Computed values

r²SCAN+rVV10 predicts that the band of the C-H stretch of CH3 bonded to N (one mode per cell) at the reacting site after the step O-H* + SiMe3(NMe2) → O-SiMe2(NMe2)* + CH4 on amorphous SiO2 with 4.1 OH/nm² (cell area 1.5 nm²) (remark: not checked against measurements; one small patch, and a learned potential made the glass; noisy force constants; the product may have lower forms) has an IR band intensity per simulation cell (electric field along the surface normal) of 1.4 km/mol.

HSE06 on r²SCAN geometries gives a metal with a share of the trapped electrons at an O vacancy holding one H (charge -1; with two electrons trapped on metals) in amorphous InGaZnO4 of low density (5.24 g/cm³) (remark: such values missed their lab check, which had only other elements; a learned potential made the glass; some sites may ionize in a larger cell; some sites include a lasting rearrangement of the glass; most sites are probably less stable than at charge +1) a site-averaged magnitude of C_Q for ¹¹⁵In (23 sites with In in that position) of 307 MHz, a minimum magnitude of the ¹¹⁵In quadrupolar coupling constant C_Q over 23 In sites of 150 MHz, an upper end of the range of ¹¹⁵In C_Q magnitudes at 23 indium sites of 464 MHz, a site-to-site variation in the absolute ¹¹⁵In quadrupole coupling constant C_Q (1σ, 23 indium sites) of 85 MHz, a mean abs(C_Q) of ¹¹⁵In bonded to 3 O (12 sites) of 323 MHz and a mean abs(C_Q) of ¹¹⁵In bonded to 4 O (9 sites) of 298 MHz.

r²SCAN on r²SCAN+rVV10 geometries predicts that a C atom (in C2H5O; bonded to 3 H and C) of reacted Si(OEt)4 (split into C6H15O3Si (on Mo and O) and C2H5O (on Mo)) on Mo(110), with half a layer of O in threefold hollows (2×1) (coverage 0.89 per nm²) (remark: other products may be lower) has a ground-state q_Bader(C) of 0.00 e, a net Bader charge of the core-ionized carbon atom, core-hole charge included of -1.16 e and a core-hole-induced increase in the adsorbate's Bader electron count (overestimates CT) of 0.34.

PBEsol on r²SCAN+rVV10 geometries predicts that a cubic-derived (Fm-3m) HfO2 (110) film with 8 layers of metal ions and vacuum on both sides (3 H2O(ads) per side per cell, cell area 36 Å²) (remark: not checked against measurements; the film left that phase as it relaxed, and what it became depends on the search; some molecules are loosely bound and turn easily; sensitive to the arrangement of H) has an absolute vacuum-level difference between the two surfaces of 1.37 eV.

detailed balance with unit sticking on rev-vdW-DF2 gives Si3H8 adsorbed on Si-terminated tetragonal WSi2(112) (remark: this method missed its lab check on binding energies) a log10(k_d/s⁻¹) for desorption at 200 °C of 11.2, a log10(k_d/s⁻¹) for desorption at 300 °C of 12.0 and a log10(k_d/s⁻¹) for desorption at 400 °C of 12.6.

CCSD(T) with measured sublimation enthalpies gives the reaction RuOF4(g) + 2 CH3CH2OH(g) → Ru(s) + 2 CH3CHO(g) + 1/2 O2(g) + 4 HF(g) a ΔH_r at 298 K of -2.47 eV.